{"formula": "BN", "sg": "F-43m", "case": "Ni on B's site, net spin 3 μB at charge 0 and 2 μB at charge -1", "xc": "DD-r2SCAN", "remark": "such values missed their lab check", "E_rel (q = 0, from the q = -1 geometry) [eV]": 0.49, "electron–phonon coupling strength (Huang–Rhys factor) in charge state 0, from the geometry of charge state -1": 5.6, "accepting-mode phonon energy ħΩ for charge state 0, along the 0/-1 configuration coordinate [meV]": 71, "E_rel (q = -1, from the q = 0 geometry) [eV]": 0.51, "electron–phonon coupling strength (Huang–Rhys factor) in charge state -1, from the geometry of charge state 0": 5.7, "accepting-mode phonon energy ħΩ for charge state -1, along the 0/-1 configuration coordinate [meV]": 74}
{"formula": "Si", "case": "substitutional gold atom next to a silicon self-interstitial, total magnetic moment 0 μB for q = +1 and 1 μB for q = 0", "xc": "HSE06", "remark": "it has rearranged away from the named sites; one charge is never the lowest (negative U); such values missed their lab check", "E_rel (q = +1, from the q = 0 geometry) [eV]": 0.12}
{"formula": "HfZrO4", "sg": "Pc", "case": "Si on Hf's site, net spin 0 μB at charge 0 and 1 μB at charge -1, in a metastable form at charge 0", "xc": "DD-r2SCAN", "remark": "from an extrapolated curve; such values missed their lab check", "E_rel (q = -1, from the q = 0 geometry) [eV]": 1.93, "electron–phonon coupling strength (Huang–Rhys factor) in charge state -1, from the geometry of charge state 0": 64}
{"formula": "zinc-blende GaAs", "sg": "F-43m", "case": "Be on Ga's site next to a vacancy of Ga, net spin 3 μB at charge -1 and 2 μB at charge -2, in a metastable form at charge -1", "xc": "HSE06", "remark": "the spin is unsure; the pair isn't bound at some charges; such values missed their lab check", "E_rel (q = -1, from the q = -2 geometry) [eV]": 0.15, "electron–phonon coupling strength (Huang–Rhys factor) in charge state -1, from the geometry of charge state -2": 12, "accepting-mode phonon energy ħΩ for charge state -1, along the -1/-2 configuration coordinate [meV]": 12, "E_rel (q = -2, from the q = -1 geometry) [eV]": 0.19, "electron–phonon coupling strength (Huang–Rhys factor) in charge state -2, from the geometry of charge state -1": 14, "accepting-mode phonon energy ħΩ for charge state -2, along the -1/-2 configuration coordinate [meV]": 13}
{"formula": "beta-Ga2O3", "case": "vacancy on the gallium sublattice next to an interstitial hydrogen atom, Ga site with 4 O ligands, mean bond length 1.84 Å, net spin moment 1 μB when the charge is +1 and 2 μB when it is 0, metastable geometry at charge +1", "xc": "HSE06", "remark": "may be a broken-symmetry spin state; one charge is never the lowest (negative U); the spin is unsure; such values missed their lab check", "E_rel (q = +1, from the q = 0 geometry) [eV]": 1.17, "electron–phonon coupling strength (Huang–Rhys factor) in charge state +1, from the geometry of charge state 0": 28, "accepting-mode phonon energy ħΩ for charge state +1, along the +1/0 configuration coordinate [meV]": 36, "E_rel (q = 0, from the q = +1 geometry) [eV]": 1.26, "electron–phonon coupling strength (Huang–Rhys factor) in charge state 0, from the geometry of charge state +1": 28, "accepting-mode phonon energy ħΩ for charge state 0, along the +1/0 configuration coordinate [meV]": 40}
{"formula": "ZnGaInO4", "sg": "P2/m, #10", "case": "substitutional magnesium on the zinc site next to substitutional nitrogen on the oxygen site, cation-ordered structure, O site coordinated by 2 Ga + 2 Zn, average distance 1.99 Å, total magnetic moment 2 μB for q = +3 and 1 μB for q = +2, metastable configuration for q = +3", "xc": "r2SCAN", "remark": "one charge is never the lowest (negative U); the pair isn't bound at some charges; one charge would lose its carrier to a band; from an extrapolated curve; such values missed their lab check", "E_rel (q = +3, from the q = +2 geometry) [eV]": 1.13, "electron–phonon coupling strength (Huang–Rhys factor) in charge state +3, from the geometry of charge state +2": 33}
{"formula": "β-Si3N4", "case": "substitutional technetium on the silicon site, spin state with total moment 0 μB for defect charge -3 and 1 μB for defect charge -4, metastable form of the defect at charge -4", "xc": "DD-r2SCAN", "remark": "one charge is never the lowest (negative U); an unsure charge correction; such values missed their lab check", "E_rel (q = -3, from the q = -4 geometry) [eV]": 1.29, "electron–phonon coupling strength (Huang–Rhys factor) in charge state -3, from the geometry of charge state -4": 30, "accepting-mode phonon energy ħΩ for charge state -3, along the -3/-4 configuration coordinate [meV]": 38, "E_rel (q = -4, from the q = -3 geometry) [eV]": 1.03, "electron–phonon coupling strength (Huang–Rhys factor) in charge state -4, from the geometry of charge state -3": 25, "accepting-mode phonon energy ħΩ for charge state -4, along the -3/-4 configuration coordinate [meV]": 36}
{"formula": "alpha-Al2O3", "sg": "R-3c, #167", "case": "interstitial tantalum atom, spin state with total moment 0 μB for defect charge +3 and 1 μB for defect charge +2, metastable form of the defect at charge +2", "xc": "HSE06", "remark": "one charge is never the lowest (negative U); it has rearranged away from the named sites; such values missed their lab check", "E_rel (q = +3, from the q = +2 geometry) [eV]": 1.17, "electron–phonon coupling strength (Huang–Rhys factor) in charge state +3, from the geometry of charge state +2": 18, "accepting-mode phonon energy ħΩ for charge state +3, along the +3/+2 configuration coordinate [meV]": 55, "E_rel (q = +2, from the q = +3 geometry) [eV]": 1.13, "electron–phonon coupling strength (Huang–Rhys factor) in charge state +2, from the geometry of charge state +3": 17, "accepting-mode phonon energy ħΩ for charge state +2, along the +3/+2 configuration coordinate [meV]": 54}
{"formula": "molybdenite (MoS2)", "sg": "P63/mmc, #194", "case": "interstitial hydrogen atom, total magnetic moment 0 μB for q = +1 and 1 μB for q = 0", "xc": "r2SCAN", "remark": "such values missed their lab check", "E_rel (q = +1, from the q = 0 geometry) [eV]": 0.59}
{"formula": "monoclinic ZrO2", "case": "substitutional titanium on the zirconium site, total magnetic moment 0 μB for q = 0 and 1 μB for q = -1", "xc": "DD-r2SCAN", "remark": "such values missed their lab check", "E_rel (q = 0, from the q = -1 geometry) [eV]": 1.04, "electron–phonon coupling strength (Huang–Rhys factor) in charge state 0, from the geometry of charge state -1": 17, "accepting-mode phonon energy ħΩ for charge state 0, along the 0/-1 configuration coordinate [meV]": 55, "E_rel (q = -1, from the q = 0 geometry) [eV]": 1.10, "electron–phonon coupling strength (Huang–Rhys factor) in charge state -1, from the geometry of charge state 0": 19, "accepting-mode phonon energy ħΩ for charge state -1, along the 0/-1 configuration coordinate [meV]": 52}
{"formula": "bixbyite In2O3", "case": "interstitial hydrogen atom next to an oxygen self-interstitial, spin state with total moment 0 μB for defect charge +1 and 1 μB for defect charge 0, metastable form of the defect at charge +1", "xc": "HISS", "remark": "a lower electronic state was found; one charge is never the lowest (negative U); from an extrapolated curve; such values missed their lab check", "E_rel (q = 0, from the q = +1 geometry) [eV]": 4.76}
{"formula": "ZnO", "case": "substitutional antimony on the zinc site, spin state with total moment 0 μB for defect charge +3 and 1 μB for defect charge +2, metastable form of the defect at charge +3", "xc": "HISS", "remark": "one charge is never the lowest (negative U); from an extrapolated curve; such values missed their lab check", "E_rel (q = +2, from the q = +3 geometry) [eV]": 0.92, "electron–phonon coupling strength (Huang–Rhys factor) in charge state +2, from the geometry of charge state +3": 18}
{"formula": "monoclinic HfO2", "case": "substitutional magnesium on the hafnium site next to substitutional titanium on the hafnium site, spin state with total moment 0 μB for defect charge 0 and 1 μB for defect charge -1, metastable form of the defect at charge 0", "xc": "HSE06", "remark": "may be a broken-symmetry spin state; one charge is never the lowest (negative U); from an extrapolated curve; such values missed their lab check", "E_rel (q = 0, from the q = -1 geometry) [eV]": 1.06, "electron–phonon coupling strength (Huang–Rhys factor) in charge state 0, from the geometry of charge state -1": 36}
{"formula": "alpha-quartz SiO2", "case": "substitutional carbon on the silicon site next to a vacancy on the oxygen sublattice, spin state with total moment 1 μB for defect charge +1 and 0 μB for defect charge 0, metastable form of the defect at charge 0", "xc": "HISS", "remark": "one charge is never the lowest (negative U); such values missed their lab check", "E_rel (q = +1, from the q = 0 geometry) [eV]": 3.75, "E_rel (q = 0, from the q = +1 geometry) [eV]": 3.21}
{"formula": "zinc-blende GeSi", "case": "substitutional selenium on the germanium site", "xc": "HSE06", "remark": "unreliable, as a larger cell changes the relaxation energy greatly", "E_rel (e⁻ capture at q = +2) [eV]": 0.09}
{"formula": "MgO", "sg": "Fm-3m", "case": "Os on Mg's site, net spin 0 μB at charge 0 and 1 μB at charge -1", "xc": "r2SCAN", "remark": "from an extrapolated curve; such values missed their lab check", "E_rel (q = -1, from the q = 0 geometry) [eV]": 1.55, "electron–phonon coupling strength (Huang–Rhys factor) in charge state -1, from the geometry of charge state 0": 27}
{"formula": "cubic Y2O3", "sg": "Ia-3, #206", "case": "substitutional antimony on the yttrium site, Y site with 6 O ligands, mean bond length 2.28 Å, net spin moment 0 μB when the charge is -2 and 1 μB when it is -3", "xc": "r2SCAN", "remark": "it has rearranged away from the named sites; one charge is never the lowest (negative U); one charge would lose its carrier to a band; from an extrapolated curve; such values missed their lab check", "E_rel (q = -3, from the q = -2 geometry) [eV]": 1.78}
{"formula": "AlN", "case": "substitutional palladium on the aluminum site, total magnetic moment 3 μB for q = 0 and 2 μB for q = -1", "xc": "r2SCAN", "remark": "such values missed their lab check", "E_rel (q = 0, from the q = -1 geometry) [eV]": 0.53, "electron–phonon coupling strength (Huang–Rhys factor) in charge state 0, from the geometry of charge state -1": 8.5, "accepting-mode phonon energy ħΩ for charge state 0, along the 0/-1 configuration coordinate [meV]": 49, "E_rel (q = -1, from the q = 0 geometry) [eV]": 0.55, "electron–phonon coupling strength (Huang–Rhys factor) in charge state -1, from the geometry of charge state 0": 8.8, "accepting-mode phonon energy ħΩ for charge state -1, along the 0/-1 configuration coordinate [meV]": 50}
{"formula": "rutile TiO2", "sg": "P42/mnm", "case": "Cr on Ti's site, net spin 0 μB at charge +2 and 1 μB at charge +1", "xc": "HISS", "remark": "a lower electronic state was found; depends on the cell's size; such values missed their lab check", "E_rel (q = +2, from the q = +1 geometry) [eV]": 1.38, "electron–phonon coupling strength (Huang–Rhys factor) in charge state +2, from the geometry of charge state +1": 34, "accepting-mode phonon energy ħΩ for charge state +2, along the +2/+1 configuration coordinate [meV]": 36, "E_rel (q = +1, from the q = +2 geometry) [eV]": 1.26, "electron–phonon coupling strength (Huang–Rhys factor) in charge state +1, from the geometry of charge state +2": 51, "accepting-mode phonon energy ħΩ for charge state +1, along the +2/+1 configuration coordinate [meV]": 21}
{"formula": "diamond (C)", "case": "substitutional boron atom next to an interstitial hydrogen atom, total magnetic moment 0 μB for q = 0 and 1 μB for q = -1", "xc": "HSE06", "remark": "the pair isn't bound at some charges; such values missed their lab check", "E_rel (q = 0, from the q = -1 geometry) [eV]": 1.62}
{"formula": "4H-SiC", "case": "substitutional magnesium on the silicon site next to a carbon self-interstitial, at the k site of Si, total magnetic moment 0 μ_B for q = 0 and 1 μ_B for q = -1", "xc": "DD-r2SCAN", "remark": "such values missed their lab check", "E_rel (q = 0, from the q = -1 geometry) [eV]": 0.76, "electron–phonon coupling strength (Huang–Rhys factor) in charge state 0, from the geometry of charge state -1": 13, "accepting-mode phonon energy ħΩ for charge state 0, along the 0/-1 configuration coordinate [meV]": 53, "E_rel (q = -1, from the q = 0 geometry) [eV]": 0.71, "electron–phonon coupling strength (Huang–Rhys factor) in charge state -1, from the geometry of charge state 0": 10, "accepting-mode phonon energy ħΩ for charge state -1, along the 0/-1 configuration coordinate [meV]": 66}
{"formula": "zircon-type HfSiO4", "case": "substitutional germanium on the hafnium site, total magnetic moment 1 μB for q = +1 and 0 μB for q = 0", "xc": "HISS", "remark": "such values missed their lab check", "E_rel (q = +1, from the q = 0 geometry) [eV]": 1.21, "electron–phonon coupling strength (Huang–Rhys factor) in charge state +1, from the geometry of charge state 0": 30, "accepting-mode phonon energy ħΩ for charge state +1, along the +1/0 configuration coordinate [meV]": 33, "E_rel (q = 0, from the q = +1 geometry) [eV]": 1.54, "electron–phonon coupling strength (Huang–Rhys factor) in charge state 0, from the geometry of charge state +1": 36, "accepting-mode phonon energy ħΩ for charge state 0, along the +1/0 configuration coordinate [meV]": 38}
{"formula": "GaN", "case": "substitutional calcium on the gallium site next to a vacancy on the gallium sublattice, spin state with total moment 1 μB for defect charge -1 and 2 μB for defect charge -2, metastable form of the defect at charge -2", "xc": "r2SCAN", "remark": "one charge is never the lowest (negative U); the pair isn't bound at some charges; one charge would lose its carrier to a band; from an extrapolated curve; such values missed their lab check", "E_rel (q = -2, from the q = -1 geometry) [eV]": 0.95, "electron–phonon coupling strength (Huang–Rhys factor) in charge state -2, from the geometry of charge state -1": 32}
{"formula": "rutile SnO2", "case": "substitutional sulfur on the oxygen site, spin state with total moment 0 μB for defect charge +6 and 1 μB for defect charge +5, metastable form of the defect at charge +5", "xc": "HSE06", "remark": "it has rearranged away from the named sites; one charge is never the lowest (negative U); the same atoms are lower as another defect; an unsure charge correction; such values missed their lab check", "E_rel (q = +6, from the q = +5 geometry) [eV]": 2.81}